Simulation summary

low-density a-InGaZnO4 model with ρ = 4.75 g·cm⁻³, O atom (neighbours Ga at 1.88 Å (which has 4 O), In at 2.03 Å (5 O), In at 2.11 Å (3 O); 3.15 Å from the defect) at an O vacancy (charge 0; the missing O was bonded to 1 In and 2 Ga; nearest metals In at 1.6 Å, Ga at 1.6 Å, Ga at 2.5 Å, Ga at 3.3 Å and Ga at 3.6 Å) / LAK on r2SCAN geometries (remark: such values missed their lab check; a learned potential made the glass; includes a lasting rearrangement of the glass) / quadrupole coupling C_Q of ¹⁷O: 4.38 MHz / field-gradient asymmetry η: 0.40